PBEsol+D3 predicts that monoclinic Zn$_{4}$SbP$_{3}$I$_{4}$ (space group No. 8) has an energy of mixing from ZnSbI and ZnPI in the Cmcm structure of 1.179 meV/atom.

HSE06+D3(BJ) predicts that monoclinic Zn$_{2}$SbPI$_{2}$ (space group No. 6) (remark: doubtful: it includes the strain energy of another functional's geometry) has an energy of mixing from ZnSbI and ZnPI in the Cmcm structure of 8.243 meV/atom.